First-principles data

Compound & Space group & Method & Remark & Highest Γ-point phonon frequency [1/cm] \\
\hline
AuBiF6 & Fm-3m & LDA & without LO-TO splitting & 489 \\